formula  symmetry  case  functional  average nearest-neighbour interatomic distance [Å]  separation of the film's two opposite outermost atomic planes [Å]  shortest nearest-neighbor distance [Å]
AlInN6Sc4  No. 12  (010) surface plane, 4.7 Å slab  DFT (PBEsol)  2.125  2.975  2.083